Simulation summary

[r²SCAN] CaLaAg₄ (Imm2): elastic shear modulus = 17 GPa, E-modulus = 46 GPa
[r²SCAN] CsCl-type TiFe: elastic shear modulus = 117 GPa, E-modulus = 295 GPa